Computed values

ordered Sb2S1.5Se1.5 (Pmc2_1), 2D sheet, 2 layers by LDA (remark: doubtful) → electron affinity 4.75 eV